Calculations on the reaction Co(C5H5)* + H2 → CoH(C5H5)* + H* (with that H on an atom that held the fragment) on amorphous Si3N4 with 4.3 NH2 and 4.3 NH per nm², carrying the product of N-H* + CoCp2 → N-Co(C5H5)* + CpH (10 Pa gas pressure, 1.16 nm² cell) with transition-state theory on HSE06-D3(BJ)//r²SCAN+rVV10 (remark: not checked against measurements; its edge-sharing tetrahedra may be unusually reactive; one patch of a glass that a learned potential made; the precursor's own reaction is doubtful; the reference surface relaxed to a lower form; the slab has a lower form) yield a log10 of the backward rate constant (s⁻¹) at 250 °C of 4.0.